CaLaSe2 (P4/mmm), +1.5% biaxial strain in the (001) plane / HSE06 / theoretical band gap 0.00 eV
Re2Sn2S7Se (P3m1) / PBEsol+SOC / theoretical band gap 0.00 eV
LaBiS (P4/nmm), -2.4% biaxial strain in the (001) plane, other dimensions held / HSE06 / theoretical band gap 0.00 eV
HfZrTaS6, freestanding sheet / r²SCAN-L / theoretical band gap 0.00 eV